rhombohedral tungsten diboride (R$\bar{3}$m, no. 166), Ti-on-W substitution, 12.5% Ti-doped / HSE06 / electronic DOS in a window of about ±0.4 eV centered on the Fermi energy 0.220 states/eV per atom
monoclinic Mg$_2$AuGa$_2$ (C2/m, no. 12), Hg-on-Au substitution, 1 in every 6 substituted / HSEsol / electronic DOS in a window of about ±0.4 eV centered on the Fermi energy 0.261 states/eV per atom
monoclinic ZrCuAl$_2$ (C2/m, no. 12), Ta-on-Zr substitution (16-fold site), 1 in every 9 substituted / r²SCAN / electronic DOS in a window of about ±0.4 eV centered on the Fermi energy 0.275 states/eV per atom
rhombohedral Au$_2$CuZn$_4$ (R$\bar{3}$m, no. 166), neutral antisite Cu on the Zn sublattice (13-fold site), 28-atom supercell / LDA (remark: doubtful) / electronic DOS in a window of about ±0.4 eV centered on the Fermi energy 0.240 states/eV per atom
tetragonal manganese distannide (I4/mcm, no. 140) / r²SCAN / electronic DOS in a window of about ±0.4 eV centered on the Fermi energy 0.618 states/eV per atom / spin polarization around the Fermi energy -31.32 % / largest single-site spin moment (m$_{max}$) 3.413 μ_B [expt.: ordered moment = 2.33 μB (tetragonal, for Mn, 4.2 K)]
Ru2RhPt (P4mm), neutral Ru vacancy (next to 4 Rh and 8 Ru), 32-atom cell / SG4 / electronic DOS in a window of about ±0.4 eV centered on the Fermi energy 1.186 states/eV per atom
Ti5Si3 (P63/mcm), Hf substituting for Ti (8-fold site), 1 in 30 / vdW-DF2 / electronic DOS in a window of about ±0.4 eV centered on the Fermi energy 0.741 states/eV per atom
hexagonal Ti$_6$ZnTe$_2$ (P$\bar{6}$2m, no. 189), neutral antisite Zn on the Ti sublattice (11-fold site), 27-atom supercell / MN15-L / electronic DOS in a window of about ±0.4 eV centered on the Fermi energy 0.694 states/eV per atom
orthorhombic MnFe$_3$Co$_4$Ni$_8$ (Pmm2, no. 25), Cu-on-Ni substitution (site 1 of 8), 12.5% Cu-doped / BLYP / electronic DOS in a window of about ±0.4 eV centered on the Fermi energy 0.876 states/eV per atom / spin polarization around the Fermi energy -31.91 % / net spin magnetisation per cell 21.77 μ_B / largest single-site spin moment (m$_{max}$) 3.084 μ_B
Rh3Cu5 (R-3m) / r²SCAN+D3(BJ)-ATM / electronic DOS in a window of about ±0.4 eV centered on the Fermi energy 0.871 states/eV per atom
HfZrCS (P-3m1), neutral C vacancy (next to 6 Hf), 32-atom cell / HSE06 / electronic DOS in a window of about ±0.4 eV centered on the Fermi energy 0.265 states/eV per atom
Sr2PtZn3Ge4 (P-4m2), neutral Ge-on-Zn antisite (5-fold site), 30-atom cell / HISS / electronic DOS in a window of about ±0.4 eV centered on the Fermi energy 0.245 states/eV per atom
orthorhombic InGa$_2$N$_2$As (Imm2, no. 44), neutral As monovacancy, 30-atom supercell / r²SCAN / electronic DOS in a window of about ±0.4 eV centered on the Fermi energy 0.116 states/eV per atom
CaF2-type platinum dialuminide / HISS / electronic DOS in a window of about ±0.4 eV centered on the Fermi energy 0.328 states/eV per atom
TaCuGe (Pnma), neutral Ta-on-Cu antisite, 24-atom cell / r²SCAN / electronic DOS in a window of about ±0.4 eV centered on the Fermi energy 0.349 states/eV per atom
hexagonal PtZn$_2$Al (P6$_3$/mmc, no. 194), Sn-on-Al substitution, 1 in every 8 substituted / GAM / electronic DOS in a window of about ±0.4 eV centered on the Fermi energy 0.240 states/eV per atom